DFT results

HSE06 run on wurtzite GaN (space group #186), oxygen interstitial defect, charge -1, spin 1/2, about Cs symmetry, nucleus: Ga with 4 N at 1.95 to 1.99 Å, 4.31 Å from the atom with the most spin, mean of 2 alike (remark: this charge is never the stable one) finished: ⁶⁹Ga quadrupole coupling constant = 13.0 MHz, asymmetry parameter η = 0.76, N↑ − N↓ in the atom's Voronoi cell = 0.001 electrons, d-projected spin magnetization within the atom's PAW sphere = 0.001 electrons
HSE06 run on beta-Ga₂O₃ (space group #12), magnesium on the gallium site, charge 0, spin 1/2, on the Ga site with 6 O at a mean 2.00 Å, about C1 symmetry, nucleus: Ga with 6 O at 1.93 to 2.09 Å, 2.09 Å from the atom with the most spin finished: ⁶⁹Ga quadrupole coupling constant = 19.8 MHz, asymmetry parameter η = 0.15, N↑ − N↓ in the atom's Voronoi cell = -0.006 electrons, PAW-sphere s spin population of the atom = -0.003 electrons, net p-electron spin within the atom's projector augmented-wave sphere = -0.005 electrons